Formula	Symmetry	System	Functional	Remark	Result
rhombohedral ordered Sn0.25Ge0.75S0.5Se0.5	R3m	-	LDA	-	cell volume per atom 21.2 Å³/atom
CaSe3	Aea2	-	ωB97X	-	calculated bandgap 5.56 eV
monoclinic Mg3VO4	P2/c	-	r²SCAN+rVV10	-	E_f -2.83 eV per atom
GeSi9	R3m	-	HSE06	-	electron band mass 0.26 m_0
monoclinic ordered Cd0.5Hg0.5S	C2	-	r²SCAN+D3(BJ)	doubtful	HgS–CdS mixing energy (P3221 endmembers as reference) 31.13 meV/atom
rhombohedral Ba2RhCu2	R-3m	-	SOGGA	-	E_f -0.03 eV per atom
TlSiS3	P-31m	-	PET-OMat-S+D3(BJ) (machine-learned potential)	-	K_0 25 GPa
orthorhombic CuPt3	Pmmm	-	PBEsol	-	shear sound speed (polycrystalline) 1.872 km s⁻¹; elastic-constant Debye temperature T_D 259.6 K
orthorhombic BAlIn2N3P	Amm2	-	PBEsol	-	calculated bandgap 0.17 eV
tetragonal Rb4TeHI	I4mm	-	HSE06	-	E_f -1.01 eV per atom
monoclinic NaPS2	Cc	-	TASK	-	directionally averaged hole effective mass (harmonic mean) 1.139 m_0
Sc2Ta3TiFe6	I4mm	-	PBEsol	-	K_0 190 GPa
rhombohedral CaBr2	R-3m	on the lattice of CaCl2	HSE06+D3(BJ)	-	calculated bandgap 5.13 eV
La4Ga2Al	R-3m	-	HSE06	without LO-TO splitting	top zone-centre optical mode 200 cm-1
Hf2ZrTa3Fe6	Cmmm	-	r²SCAN+rVV10	-	cell volume per atom 14.9 Å³/atom
cubic YCu4Ag	F-43m	-	vdW-DF3-opt1	-	E_f -0.26 eV per atom
Al5P3Sb2	I-4m2	-	PBEsol	-	G_VRH 36.73 GPa; Hill-averaged Young's modulus 94.03 GPa; second-order elastic constant C11 129.9 GPa; second-order elastic constant C12 31.98 GPa; second-order elastic constant C13 54.36 GPa
LiGeTaO5	C2/c	-	PBEsol	-	lowest zone-center optical phonon frequency (negative if imaginary) -42.25 cm-1; average high-frequency dielectric constant 4.169; n_avg (long-wavelength limit, mean over directions) 2.042
hexagonal Mo3As2P	P-62c	-	r²SCAN+rVV10	-	density of electronic states g(E) within roughly 0.4 eV on either side of the Fermi level 0.418 states/eV per atom; MoP–MoAs mixing energy (P-6m2 endmembers as reference) 20.20 meV/atom
rhombohedral NiAgAl2	R3m	-	r2SCAN	-	density of electronic states g(E) within roughly 0.2 eV on either side of the Fermi level 0.412 states/eV per atom; mean Fermi velocity ⟨v_F⟩ 5.593 10⁵ m/s
tetragonal ScHfAg4	P4/mmm	-	r2SCAN	-	cell volume per atom 18.5 Å³/atom
rhombohedral GeSc2Te4	R-3m	+0.5% biaxial strain in the (0001) plane	HSE06	-	calculated E_g^dir 1.532 eV
TiPtCuZn	I-4m2	-	MACE-MPA-0 (machine-learned potential)	-	lowest zone-center optical phonon frequency (negative if imaginary) 93.41 cm-1
tetragonal RuSi	P4/nmm	-	PBEsol	-	cell volume per atom 13.0 Å³/atom
tetragonal BeLi2Cl4	I-42m	-	HSEsol	-	electron band mass 0.48 m_0
orthorhombic PbZn2Te3	Imm2	-	PET-OMAD-S+D3(BJ) (machine-learned potential)	-	E_f -0.16 eV per atom
Zr2P2O	C2/m	-3% biaxial strain in the (100) plane	PBEsol	-	lowest zone-center optical phonon frequency (negative if imaginary) 110.7 cm-1
Cs2TlVSe4	I-42m	-2.25% uniaxial strain along [110]	PBEsol	-	lowest zone-center optical phonon frequency (negative if imaginary) 31.82 cm-1
B4Se4ClF3	Amm2	-	LDA	-	E_f -1.03 eV per atom
orthorhombic ZrGeO4	Cmmm	-	PBEsol	-	shear sound speed (polycrystalline) 4.396 km s⁻¹; elastic-constant Debye temperature T_D 654.2 K
cubic NbZnCu4	F-43m	-	r2SCAN	-	cell volume per atom 13.0 Å³/atom
orthorhombic Mo3Mn	Cmmm	-	r2SCAN	-	calculated bandgap 0.00 eV